We ran r²SCAN on orthorhombic WMo (space group Cmmm) and found that its plasma energy (a) is 7.9 eV, its plasma energy (b) is 8.0 eV and its plasma energy (c) is 7.9 eV.

When monoclinic Pd5Se4 (space group P2_1/c) is calculated with PBEsol, the plasma energy is 2.8 eV, the root mean square Fermi speed is 0.38 ×10⁶ m/s, the coupling weighted logarithmic mean phonon energy is 13 meV, the coupling weighted root mean square phonon energy is 16 meV, the lambda times mean square phonon energy is 70 meV² and the phonon energy below which half of lambda lies is 12 meV.

We ran r²SCAN on PdSb2 (space group Pa-3) and found that its plasma energy is 2.9 eV, its root mean square Fermi speed is 0.51 ×10⁶ m/s, its states of both spins at Fermi level is 0.29 per eV per atom, its electron phonon coupling lambda is 0.29, its transport electron phonon coupling is 0.28 and its phonon energy below which half of the transport coupling lies is 13 meV.

When SrPd2In5 (space group Immm) is calculated with r²SCAN, the plasma energy is 4.8 eV, the root mean square Fermi speed is 0.86 ×10⁶ m/s, the coupling weighted logarithmic mean phonon energy is 9.2 meV, the coupling weighted root mean square phonon energy is 11 meV, the lambda times mean square phonon energy is 39 meV² and the phonon energy below which half of lambda lies is 9.3 meV.

We ran PBEsol + SOC on TiTe2 (space group R-3m) and found that its plasma energy is 3.4 eV, its root mean square Fermi speed is 0.48 ×10⁶ m/s, its states of both spins at Fermi level is 0.51 per eV per atom, its electron phonon coupling lambda is 0.45, its transport electron phonon coupling is 0.62 and its phonon energy below which half of the transport coupling lies is 15 meV.

We ran r²SCAN on hexagonal ScZnSn (space group P6_3/mmc) and found that its plasma energy is 2.3 eV, its root mean square Fermi speed is 0.50 ×10⁶ m/s, its coupling weighted logarithmic mean phonon energy is 16 meV, its coupling weighted root mean square phonon energy is 19 meV, its lambda times mean square phonon energy is 43 meV² and its phonon energy below which half of lambda lies is 19 meV.

When tetragonal Y2Pd4P3 (space group I-4m2) is calculated with r²SCAN, the plasma energy (a) is 3.5 eV and the plasma energy (c) is 0.88 eV.

When LuAgSi (space group P-62m) is calculated with r²SCAN, the plasma energy (a) is 1.2 eV and the plasma energy (c) is 2.0 eV.